DFT results

* CoNiW2P4 (P-3m1), neutral Ni-on-Co antisite, 32-atom cell: r²SCAN density of states within about 0.4 eV of the Fermi level 0.290 states/eV per atom
* Pd3As (P1), Si substituting for As, 1 in 8: GGA-PBEsol density of states within about 0.4 eV of the Fermi level 0.439 states/eV per atom
* Zr₅TaN₆ (zirconium tantalum nitride) (Pm): LDA density of states within about 0.4 eV of the Fermi level 0.323 states/eV per atom
* La₂Ir₄RhGe₃ (lanthanum iridium rhodium germanide) (C222): HSEsol density of states within about 0.4 eV of the Fermi level 0.407 states/eV per atom
* intermetallic Nb₁₃Rh₃ (Amm2): SOGGA density of states within about 0.4 eV of the Fermi level 0.849 states/eV per atom
* Y₄AsPSe₂ (P2/m): HSE12s density of states within about 0.4 eV of the Fermi level 0.276 states/eV per atom
* Ta₂NbCN₂ (Cm), neutral nitrogen vacancy (next to 4 Nb and 2 Ta), 36-atom supercell: HSE density of states within about 0.4 eV of the Fermi level 0.334 states/eV per atom
* La₃SnO₃ (lanthanum tin oxide) (C2/m), bismuth on the tin site, 1 out of 4: HSE (remark: doubtful: the average over energy may be far from the value at the Fermi level itself, and can even change the other way) density of states within about 0.4 eV of the Fermi level 0.150 states/eV per atom
* V₂W₅C₂N₅ (P3m1): HSE12s density of states within about 0.4 eV of the Fermi level 0.261 states/eV per atom
* Ge₂Si₃C₅ (P1), gallium on the germanium site (next to 1 C), 1 out of 8: r2SCAN+SOC density of states within about 0.4 eV of the Fermi level 0.081 states/eV per atom
* PuOsB₄ (plutonium osmium boride) (Cmmm): HSE12s (remark: not the ground state) density of states within about 0.4 eV of the Fermi level 0.100 states/eV per atom, spin polarisation near the Fermi level 6.02 %, largest spin moment on one atom 4.471 μB
* intermetallic Ta₃VPt₈Ni₄ (I222): HSE density of states within about 0.4 eV of the Fermi level 0.365 states/eV per atom, spin polarisation near the Fermi level -10.68 %, largest spin moment on one atom 1.658 μB